Simulation summary

Formula, System, Theory, Lowest Wiberg bond order from Mn to ammonia, Highest Wiberg bond order from Mn to ammonia, Manganese–water Wiberg bond order (WBO)
dication [Mn(NH3)4(H2O)2]²⁺ in water, "octahedral, sextet", ωB97M-V/SMD//B3LYP-D4 with no outer waters, 0.18, 0.19, 0.12